Simulation summary

1. BaNiMo$_{2}$O$_{8}$ (space group R$\bar{3}$): r2SCAN+U barium electric field gradient (V$_{zz}$) 0.37 ×10²¹ V/m², EFG asymmetry parameter η at the Ba site 0.00, magnitude of the Ba quadrupole coupling constant 2.12 MHz, highest NQR transition frequency for Ba 1.06 MHz, nickel electric field gradient (V$_{zz}$) 0.26 ×10²¹ V/m², EFG asymmetry parameter η at the Ni site 0.00
2. GdWB$_{4}$ (space group Pbam): r2SCAN gadolinium electric field gradient (V$_{zz}$) -8.12 ×10²¹ V/m², EFG asymmetry parameter η at the Gd site 0.59, magnitude of the Gd quadrupole coupling constant 249 MHz, highest NQR transition frequency for Gd 132 MHz, tungsten electric field gradient (V$_{zz}$) -9.24 ×10²¹ V/m², EFG asymmetry parameter η at the W site 0.05
3. ScRh2Si2 (space group I4/mmm): r2SCAN silicon electric field gradient (V$_{zz}$) -0.16 ×10²¹ V/m², EFG asymmetry parameter η at the Si site 0.00
4. LiMn$_{3}$(HSeO$_{3}$)$_{6}$(SeO$_{3}$)$_{2}$ (space group R$\bar{3}$): r2SCAN+U lithium electric field gradient (V$_{zz}$) -0.022 ×10²¹ V/m², EFG asymmetry parameter η at the Li site 0.00, magnitude of the Li quadrupole coupling constant 0.021 MHz, highest NQR transition frequency for Li 0.010 MHz, manganese electric field gradient (V$_{zz}$) -1.17 ×10²¹ V/m², EFG asymmetry parameter η at the Mn site 0.80
5. Na2MgGeO4 (space group Pc): r2SCAN magnesium electric field gradient (V$_{zz}$) 0.33 ×10²¹ V/m², EFG asymmetry parameter η at the Mg site 0.10, magnitude of the Mg quadrupole coupling constant 1.57 MHz, highest NQR transition frequency for Mg 0.471 MHz, germanium electric field gradient (V$_{zz}$) -0.47 ×10²¹ V/m², EFG asymmetry parameter η at the Ge site 0.90
6. NaRuCl$_{6}$ (space group R$\bar{3}$m): r2SCAN+rVV10 sodium electric field gradient (V$_{zz}$) -0.53 ×10²¹ V/m², EFG asymmetry parameter η at the Na site 0.00, magnitude of the Na quadrupole coupling constant 1.34 MHz, highest NQR transition frequency for Na 0.672 MHz, ruthenium electric field gradient (V$_{zz}$) 0.89 ×10²¹ V/m², EFG asymmetry parameter η at the Ru site 0.00
7. CaPd$_{6}$Cu$_{6}$ (space group Immm): r2SCAN calcium electric field gradient (V$_{zz}$) 0.76 ×10²¹ V/m², EFG asymmetry parameter η at the Ca site 0.21, magnitude of the Ca quadrupole coupling constant 0.753 MHz, highest NQR transition frequency for Ca 0.161 MHz
8. Ni8Si2P (space group C2/m): r2SCAN silicon electric field gradient (V$_{zz}$) 0.99 ×10²¹ V/m², EFG asymmetry parameter η at the Si site 0.75, phosphorus electric field gradient (V$_{zz}$) 2.09 ×10²¹ V/m², EFG asymmetry parameter η at the P site 0.47